DFT (r2SCAN) run on hexagonal SiC (4H, P6₃mc) with 1.3×10²¹ As atoms/cm³ occupying 2.78% of the Si positions, periodic array of neutral dopants, site beside 4 C (quasi-cubic), at the undoped r2SCAN lattice, site symmetry 3m, no spin-orbit coupling (remark: not checked against measurements; another form is close in energy, and other methods may prefer it) finished: Fermi level position above the CBM = 0.349 eV
DFT (r2SCAN) run on amorphous Ga-Zn oxide (Ga:Zn = 2:1), Zn atom (neighbours O at 1.90, 1.90 and 1.94 Å; nearest metal Zn at 2.97 Å; 2.58 Å from the defect) at an O vacancy (charge +2; the missing O was bonded to 2 Ga and 1 Zn; nearest metals Zn at 2.6 Å, Ga at 2.9 Å, Ga at 3.0 Å, Ga at 3.1 Å and Ga at 3.2 Å) (remark: such values missed their lab check; a learned potential made the glass) finished: C_Q(⁶⁷Zn) = 46.8 MHz, electric field gradient asymmetry parameter = 0.09